Computed values

We ran LAK on r2SCAN geometries on an O atom (bonded to 1 In and 3 Zn at 2.02 to 2.09 Å) in amorphous indium zinc oxide with an atomic In:Zn ratio of 1:5 (quenched structure 5, no defects) (remark: such values missed their lab check; a learned potential made the glass) and found that its nuclear quadrupole coupling constant C_Q of ¹⁷O is -2.79 MHz.
When a surface Ge atom (bonded to Si and 2 Ge, and to Si of the adsorbate; 0.4 Å below the adsorbate-free surface's top heavy atom) beside intact adsorbed Si2Cl6 on clean, dimerized Si₀.₅Ge₀.₅(100) with p(2x2) dimer buckling (0.82 nm⁻² coverage) is calculated with r2SCAN on r2SCAN+rVV10 geometries (remark: one random arrangement of the alloy; at best metastable, as a reacted form is lower), the atoms-in-molecules (AIM) charge on Ge in the ground state is -0.10 e and the net Bader charge of the core-ionized germanium atom, core-hole charge included is -0.62 e.
We ran RPBE ΔSCF on r2SCAN+rVV10 geometries on a Cl atom (bonded to 3 Rh of the surface) of reacted NbCl5 (split into Cl4Nb (on Rh) and Cl (on Rh)) on Rh(111) (clean surface) (1.01 nm⁻² coverage) (remark: not checked against measurements; other products may be lower) and found that its ΔE_B(Cl 2p3/2) + Φ(adsorbate-free surface), relative to the average over 5 Cl bonded to Nb in gaseous NbCl₅ is -2.09 eV.
When W in solid solution in Mo3 Si1 (space group Pm-3n) (Δμ_i ≤ 0 and vacancy E_f ≥ 0 as the only bounds on the rich limits, no limits from other compounds) is calculated with optB86b-vdW on r2SCAN geometries (remark: the same calculation in r2SCAN missed its lab check; this route is in doubt), the Q (V_Mo mechanism, equilibrium, Mo-rich, from the most stable site) is 5.20 eV and the Q (V_Mo mechanism, equilibrium, Si-rich, from the most stable site) is 4.79 eV.
We ran DD-r2SCAN on Mo on Ga's site in zinc-blende GaP (space group F-43m) (net spin 1 μB at charge 0 and 0 μB at charge -1) and found that its (0/−) thermodynamic transition level above the valence band edge is 1.48 eV and its (0/−) thermodynamic transition level below the conduction band edge is 0.87 eV.
We ran RPBE on Al1 Co1 (space group Pm-3m) (pure shear stress on the (112) plane in the [-1-11] direction) and found that its true shear stress τ at γ = 42% is 10.9 GPa and its true shear stress τ at γ = 45.5% is 10.5 GPa.
When rock-salt MgO with 1 Sc for Mg and 1 Li for Mg in 16 formula units (lowest arrangement found, stress-free, space group I4/mmm, pseudocubic axes a ≤ b ≤ c) is calculated with DFT-LDA (remark: the same calculation in PBEsol on the r2SCAN+rVV10 structure missed its lab check), the ε_∞ along a is 3.25, the high-frequency dielectric constant along b is 3.25 and the optical dielectric constant along the c axis is 3.26.
When P substituting for Ti at the coincidence interface of C54 TiSi2(001) with Ru(0001) (substituting on the most compressed Ti site, one solute atom per 0.79 nm², matched at 1:3 surface cells, rotated by 29.9°, Ru strained by 2% and 1.4%, with a the shortest axis and c the longest) is calculated with r2SCAN meta-GGA (remark: not checked against measurements; an idealized interface, with no sites tried inside the Ru), the E_seg vs. substitutional solute in bulk TiSi₂ (E_seg < 0: segregation favored) is -2.03 eV.
When diffusion of the O interstitial or interstitialcy along the (10-11) twin boundary in WC-type TaN is calculated with RPBE (remark: not checked against measurements), the segregation energy of the defect from the TaN lattice interior (negative = trapped at the boundary) is -2.91 eV.
When CHF₃ on aminated monoclinic HfO₂(001) bearing 3.8 nm⁻² bridging NH₂ and 3.8 nm⁻² bridging OH (molecular adsorption, coverage 0.95 nm⁻²) is calculated with rev-vdW-DF2//r2SCAN+rVV10 (remark: not checked against measurements; the surface is metastable, as it has a lower form), the binding energy to the surface (negative if bound) is -0.32 eV.
When a surface Si atom (bonded to Si and 4 Ti, and to In of the adsorbate; level with the adsorbate-free surface's top heavy atom) beside reacted InCl3 (split into In (on Si) and 3 × Cl (on Ti)) on pristine (001) facet of C54-type TiSi₂ (0.64 nm⁻² coverage) is calculated with PBEsol ΔSCF on r2SCAN+rVV10 geometries (remark: its lab check passed, but had no case like this; the thin slab distorts; the surface is metastable, as it has a lower form; other products may be lower), the Si 2p3/2 core-level binding energy relative to E_F (calibrated against one experimental peak) is 99.32 eV and the ΔBE(Si 2p3/2) vs. the substrate peak is 0.16 eV.
When the reaction Cu(P(CH3)3)(acac)* → Cu(CH3C(O)CHC(CH2)O)(P(CH3)3)* + H* on Cu(111) (acac: acetylacetonate) is calculated with rev-vdW-DF2 (remark: this method missed its lab check), the reaction barrier measured from the adsorbed reactant is 1.07 eV and the apparent activation energy relative to the gas-phase reactant is -0.73 eV.
When an O atom (bonded to 3 In and 1 Zn; 2.91 Å from the defect) at interstitial H (charge +1; as a hydroxyl; nearest metals Zn at 2.4 Å, In at 2.6 Å, Zn at 2.7 Å, In at 2.7 Å and In at 2.8 Å) in amorphous indium zinc oxide with an atomic In:Zn ratio of 5:1 is calculated with r2SCAN meta-GGA (remark: not checked against measurements; a learned potential made the glass; without the cell's charged background, about 0.2 eV higher per unit of positive charge; with the core hole its sign may differ), the O 1s binding energy shift without final-state effects, relative to the O average in the defect-free film is 0.35 eV and the initial-state oxygen 1s core-electron binding energy minus that of the same atom without the defect is 0.01 eV.
We ran HSE06 on r2SCAN geometries on an O atom (bonded to 1 In and 2 Ga; 3.85 Å from the defect) at interstitial H (charge +1; as a hydroxyl; nearest metals Zn at 2.4 Å, In at 2.7 Å, In at 2.7 Å, In at 2.8 Å and Zn at 2.9 Å) in amorphous indium gallium zinc oxide with an atomic ratio of In:Ga:Zn = 2:1:2 (remark: such values missed their lab check; a learned potential made the glass; the sign means little, as η is near 1) and found that its nuclear quadrupole coupling constant C_Q of ¹⁷O is 4.44 MHz.
When the gas-phase dissociative ionization e⁻ + Mo(NtBu)Br → Mo(NtBu) + Br⁺ + 2 e⁻ is calculated with CCSD(T)//ωB97X-D3(BJ) (remark: not checked against measurements; some of this molecule's thresholds have a large triples correction; a ground state's spin is unsure; spin-contaminated), the thermochemical threshold at 0 K is 16.02 eV.
We ran r2SCAN meta-GGA on Be in solid solution in Ir1 O2 (space group P4₂/mnm) (Δμ_i ≤ 0 and vacancy E_f ≥ 0 as the only bounds on the rich limits, no limits from other compounds) (remark: not checked against measurements) and found that its equilibrium activation energy for diffusion by the interstitial mechanism, relative to its most stable site (Ir-rich limit) is 1.12 eV and its equilibrium activation energy for diffusion by the interstitial mechanism, relative to its most stable site (O-rich limit) is 3.97 eV.
We ran rev-vdW-DF2 on the band of the Ga-O stretch of OH bonded to Ga (2 modes per cell) at the reacting site after the step O-HfCl3* + H2O → O-HfCl2(OH)* + HCl (earlier: HfCl4 binds at O-H and loses Cl as HCl) on a-InGaZnO₄ with 6.9 surface OH sites per nm² (1.2 nm² per periodic cell) (remark: not checked against measurements; one small patch, and a learned potential made the glass; other bonds also changed, which the equation doesn't show; the product may have lower forms) and found that its infrared band strength per cell for out-of-plane polarisation is 16 km/mol.
We ran r2SCAN+rVV10 on rescaled r2SCAN geometries on the V_N–B complex in N1 W1 (space group Pm-3m) (B at a site neighboring 6 W) (remark: not checked against measurements; a site further from the vacancy may bind it more) and found that its binding energy E_b between the vacancy and the B interstitial (zero-point vibrations omitted, positive if binding is favourable) is -0.04 eV and its energy released when the vacancy captures an interstitial B atom (positive if exothermic, with r²SCAN zero-point correction) is -0.04 eV.
We ran harmonic transition-state theory on RPBE//rev-vdW-DF2 on the loss of one F atom from adsorbed SiH₂F to the Pt(111) surface, leaving SiH₂* and F* (remark: only an estimate, as no saddle converged; further bonds break past the saddle) and found that its log10 of the forward rate coefficient in s⁻¹ at 200 °C is -2.5, its log10 of the forward rate coefficient in s⁻¹ at 300 °C is 0.2 and its log10 of the forward rate coefficient in s⁻¹ at 400 °C is 2.2.
When the (F_O–Zr_Al) defect complex in alpha-Al₂O₃ (most favourable atomic arrangement for each defect charge) is calculated with HSE06 hybrid DFT (remark: the spin is unsure; not checked against measurements), the relaxation volume in charge state 0 is 16.8 Å^3, the strain derivative of the formation energy in charge state 0 under tensile biaxial strain in the (001) plane is -287 meV/%, the lowest slope of formation energy vs. tensile strain among defect orientations, uniaxial stress along [100], charge 0 is -194 meV/% and the dE_f/dε for uniaxial stress ∥ [100] (ε > 0 in tension, q = 0, max. over orientations) is -54 meV/%.
We ran harmonic transition-state theory on r2SCAN+rVV10//rev-vdW-DF2 on N₂O* → N₂* + O* on Mo(110) precovered with 4.5 N(CH₃)₂/nm² (slab cell with a surface area of 1.12 nm²) (remark: the same calculation in rev-vdW-DF2 missed its lab check on clean surfaces' barriers; the barrier may be far too high, as the path may not begin at the reactant's lowest pose; the barrier may be far too high, as the top wasn't joined to the reactant; any barrier to entering the layer is left out; no saddle, as the path falls straight to the products) and found that its log10 of the reactive sticking probability at 300 °C, assuming no blocking by the layer is 0.0.
We ran LAK on r2SCAN geometries on an O atom (bonded to 1 Ga and 2 Zn; 3.72 Å from the defect) at interstitial H (charge +1; as a hydroxyl; nearest metals Zn at 2.3 Å, Ga at 2.3 Å, Zn at 2.4 Å, Ga at 2.6 Å and Ga at 2.6 Å) in amorphous Ga-Zn oxide (Ga:Zn = 1:1) (remark: such values missed their lab check; a learned potential made the glass) and found that its nuclear quadrupole coupling constant C_Q of ¹⁷O is 5.00 MHz.
We ran rev-vdW-DF2 on the sublimation 1/2 Ag2(thd)2(PEt3)2(s) → AgC17H34O2P(g) (molecular crystal, SG P-1, 2 f.u./primitive cell) (remark: this method missed its lab check on differences between like compounds) and found that its zero-point energy change on sublimation is -2.2 kJ/mol.
When the aqueous cleavage of the Si-O bond of Si(OH)3-OPO(OH)2 (a cluster model of phosphosilicate glass) by H2F3⁻ (3 further explicit waters, etchant at 1 mol/L, an alternative to the lowest path found, associative path) is calculated with ωB97M-V/C-PCM//B3LYP-D4 (remark: this method missed its lab check), the overall free-energy barrier ΔG‡ (25 °C, largest climb from the reactants or any earlier minimum) is 49.6 kJ/mol.